DFT results

an O vacancy near the interface of SiO2 on the polar faces of 4H-SiC, 0.7 Å into the amorphous SiO2 from interface 2, the C face, (000-1), of 4H-SiC against SiO2, at a site bonded to 1 C + 1 Si by HSE06 (remark: one site in one model; one charge is only metastable; the defect moves or rebonds away from this site; this method missed its lab check) => transition level above valence band of amorphous SiO2 (-1/-2) 5.57 eV, transition level below conduction band of amorphous SiO2 (-1/-2) 1.90 eV
near-interfacial V_O in model 2 of an amorphous SiO₂/InGaZnO₄ bilayer, both layers amorphous, distance to interface 1 = 0.4 Å, in a-SiO₂, nearest neighbors 2 × In, 1 × Si by HSE06 (remark: one site in one model; a metastable level; includes a wider rearrangement of the stack; this method missed its lab check) => transition level above valence band of amorphous SiO2 (+1/0) 2.83 eV, transition level below conduction band of amorphous SiO2 (+1/0) 4.64 eV
missing O atom near the interface of a SiO₂ film on Si(111), within a-SiO₂, 3.8 Å beyond interface 2, first shell of 2 Si by HSE06 (remark: one site in one model; one charge is only metastable; this method missed its lab check) => transition level above valence band of amorphous SiO2 (+1/0) 2.05 eV, transition level below conduction band of amorphous SiO2 (+1/0) 5.42 eV